Simulation summary

Formula & Case & Theory & Remark & Rice-Wang change in the work of separation per solute atom (negative if embrittling) (solute at its most stable site on either fracture surface) [eV] \\
\hline
Sn substituting for Co at the Σ11 (113)[1-10] symmetric tilt grain boundary in fluorite CoSi2 & one solute atom per 0.94 nm² & RPBE & not checked against measurements; the fracture surfaces are metastable & -3.07 \\